{"compound": "monoclinic ZnGaInO4", "space_group": "P2/m, #10", "system": "N substituting for O complexed with Li substituting for Zn, cation-ordered cell, O site with 2 Ga + 2 Zn neighbours and average bond length 2.03 Å, M = 1 μB at charge +1, M = 0 μB at charge 0", "method": "HISS + one-dimensional multiphonon theory with HSE06 coupling", "remark": "one charge is never the lowest (negative U); other routes probably dominate; such values missed their lab check badly, and real capture can be far faster", "electron trapping cross-section at room temperature, direct multiphonon mechanism, trap charge +1 before capture [cm²]": 1.7e-15}
{"compound": "beta-Ga2O3", "space_group": "C2/m", "system": "Na on Ga's site, on the Ga site with 6 O neighbours at a mean 2.00 Å, net spin 1 μB at charge -1 and 0 μB at charge -2", "method": "DD-r2SCAN + one-dimensional multiphonon theory with HSE06 coupling", "remark": "the host also self-traps holes; from an extrapolated curve; such values missed their lab check badly, and real capture can be far faster", "hole capture cross section by direct multiphonon emission at room temperature for the defect in charge state -2 [cm²]": 2.3e-15}
{"compound": "4H-SiC", "system": "vacant C site complexed with N substituting for C, C h site and C k site, spin polarization 0 μB at q=+3, 1 μB at q=+2, metastable atomic arrangement at q=+2", "method": "HISS + one-dimensional multiphonon theory with HSE06 coupling", "remark": "the pair isn't bound at some charges; from an extrapolated curve; other routes probably dominate; such values missed their lab check badly, and real capture can be far faster", "electron trapping cross-section at room temperature, direct multiphonon mechanism, trap charge +3 before capture [cm²]": 4.1e-22}
{"compound": "monoclinic HfO2", "space_group": "P21/c", "system": "In on Hf's site next to Nb on Hf's site, net spin 1 μB at charge -1 and 2 μB at charge -2, in a metastable form at charge -1", "method": "HSE06 + one-dimensional multiphonon theory", "remark": "the pair isn't bound at some charges; such values missed their lab check badly, and real capture can be far faster", "electron trapping cross-section at room temperature, direct multiphonon mechanism, trap charge -1 before capture [cm²]": 2.6e-17, "electron trapping cross-section at 150 K, direct multiphonon mechanism, trap charge -1 before capture [cm²]": 6.9e-18, "electron trapping cross-section at 450 K, direct multiphonon mechanism, trap charge -1 before capture [cm²]": 4.4e-17, "electron trapping coefficient at room temperature via direct multiphonon emission, trap charge state -1 prior to capture [cm³/s]": 2.4e-10, "activation energy of the electron capture cross-section near 300 K, charge state -1 [eV]": 0.04}
{"compound": "wurtzite AlN", "system": "vacant Al site complexed with S substituting for N, N↑ − N↓ equivalent to 3 μB at q = +1 and 2 μB at q = 0", "method": "DD-r2SCAN + one-dimensional multiphonon theory with HSE06 coupling", "remark": "the spin is unsure; such values missed their lab check badly, and real capture can be far faster", "hole capture cross section by direct multiphonon emission at room temperature for the defect in charge state 0 [cm²]": 2.2e-18}
{"compound": "rutile TiO2", "space_group": "P42/mnm", "system": "Rh on Ti's site, net spin 1 μB at charge 0 and 0 μB at charge -1", "method": "HSE06 + one-dimensional multiphonon theory", "remark": "depends on the cell's size; the host also self-traps holes; other routes probably dominate; such values missed their lab check badly, and real capture can be far faster", "hole capture cross section by direct multiphonon emission at room temperature for the defect in charge state -1 [cm²]": 2.2e-15, "hole capture cross section by direct multiphonon emission at 150 K for the defect in charge state -1 [cm²]": 2.3e-15, "hole capture cross section by direct multiphonon emission at 450 K for the defect in charge state -1 [cm²]": 2.6e-15, "hole trapping coefficient at room temperature via direct multiphonon emission, trap charge state -1 prior to capture [cm³/s]": 1.6e-08, "local Arrhenius activation energy of the cross-section for capturing a hole at charge -1, near 300 K [eV]": 0.01}